DFT results

Crystal & System & Functional & Remark & Quadrupole coupling C_Q of ²H [MHz] & Field-gradient asymmetry η \\
\hline
amorphous InGaZnO4 of low density (4.75 g/cm³) & H atom (of a hydroxyl; nearest O at 0.999 and 1.68 Å; its O has In at 2.18 Å (which has 5 O), In at 2.26 Å (5 O), In at 2.28 Å (5 O)) at interstitial H (charge +1; as a hydroxyl; nearest metals In at 2.5 Å, In at 2.5 Å, Zn at 2.6 Å, In at 2.7 Å and In at 2.7 Å) & HSE06 on r2SCAN geometries & such values missed their lab check, which had only other elements; a learned potential made the glass & 0.192 & 0.05 \\
amorphous In-Ga-Zn oxide (In:Ga:Zn = 3:1:1) & H atom (neighbours In at 1.85 Å (which has 4 O), In at 2.04 Å (4 O); nearest O at 2.68 and 2.85 Å) at an O vacancy holding one H (charge +1; as H on metal; the missing O was bonded to 2 In and 1 Zn; nearest metals In at 1.9 Å, In at 2.2 Å, Zn at 3.0 Å, Ga at 3.2 Å and In at 3.7 Å) & HSE06 on r2SCAN geometries & such values missed their lab check, which had only other elements; a learned potential made the glass; includes a lasting rearrangement of the glass & 0.062 & 0.08 \\
a-InGaZnO (In:Ga:Zn = 2:1:1) & H atom (neighbours Zn at 1.70 Å (which has 3 O), In at 2.08 Å (5 O), In at 2.17 Å (4 O); nearest O at 2.59 and 2.66 Å) at an O vacancy holding one H (charge +1; as H on metal; the missing O was bonded to 3 In and 1 Zn; nearest metals Zn at 1.9 Å, In at 2.2 Å, In at 2.4 Å, In at 2.6 Å and In at 3.5 Å) & LAK on r2SCAN geometries & such values missed their lab check, which had only other elements; a learned potential made the glass & 0.045 & 0.57 \\
a-InGaZnO (In:Ga:Zn = 1:3:2) & H atom (neighbours In at 1.80 Å (which has 4 O), Zn at 2.19 Å (4 O); nearest O at 2.56 and 2.62 Å) at interstitial H (charge -1; as H on metal; nearest metals In at 1.8 Å, Zn at 2.2 Å, Zn at 2.9 Å, Zn at 2.9 Å and Ga at 3.1 Å) & HSE06 on r2SCAN geometries & such values missed their lab check, which had only other elements; a learned potential made the glass; usually not the lowest form at this charge; includes a lasting rearrangement of the glass & 0.057 & 0.04 \\
amorphous In-Ga-Zn oxide (In:Ga:Zn = 2:1:2) & H atom (neighbours Ga at 1.67 Å (which has 3 O), Zn at 1.75 Å (3 O); nearest O at 2.64 and 2.67 Å) at an O vacancy holding one H (charge -1; as H on metal; the missing O was bonded to 2 Ga and 1 Zn; nearest metals Zn at 1.7 Å, Ga at 1.8 Å, Ga at 2.6 Å, Zn at 2.9 Å and In at 3.2 Å) & LAK on r2SCAN geometries & such values missed their lab check, which had only other elements; a learned potential made the glass; it may ionize in a larger cell; metals trap two of the electrons, and in HSE06 such forms are almost never as stable as charge +1; includes a lasting rearrangement of the glass & 0.073 & 0.18 \\
a-InGaZnO (In:Ga:Zn = 1:2:1) & H atom (of a hydroxyl; nearest O at 0.971 and 2.02 Å; its O has Ga at 1.92 Å (which has 5 O), Zn at 2.07 Å (5 O)) at interstitial H (charge -1; as a hydroxyl; nearest metals Ga at 2.4 Å, Zn at 2.5 Å, Zn at 2.5 Å, In at 2.6 Å and Ga at 2.8 Å) & LAK on r2SCAN geometries & such values missed their lab check, which had only other elements; a learned potential made the glass; metals trap two of the electrons, and in HSE06 such forms are almost never as stable as charge +1 & 0.272 & 0.08 \\
amorphous In-Ga-Zn oxide (In:Ga:Zn = 1:1:4) & H atom (neighbours Ga at 1.60 Å (which has 3 O), In at 2.21 Å (5 O); nearest O at 2.56 and 2.66 Å) at an O vacancy holding one H (charge -1; as H on metal; the missing O was bonded to 1 In, 1 Ga and 1 Zn; nearest metals Ga at 2.0 Å, In at 2.1 Å, Zn at 2.4 Å, In at 3.2 Å and Zn at 3.5 Å) & HSE06 on r2SCAN geometries & such values missed their lab check, which had only other elements; a learned potential made the glass; it may ionize in a larger cell; metals trap two of the electrons, and in HSE06 such forms are almost never as stable as charge +1 & 0.063 & 0.30 \\
a-InGaZnO (In:Ga:Zn = 1:3:6) & H atom (of a hydroxyl; nearest O at 0.965 and 2.64 Å; its O has Ga at 1.89 Å (which has 4 O), Zn at 2.06 Å (4 O)) at interstitial H (charge +1; as a hydroxyl; nearest metals Ga at 2.4 Å, Zn at 2.6 Å, Zn at 2.7 Å, Zn at 2.8 Å and Ga at 3.2 Å) & HSE06 on r2SCAN geometries & such values missed their lab check, which had only other elements; a learned potential made the glass & 0.308 & 0.07 \\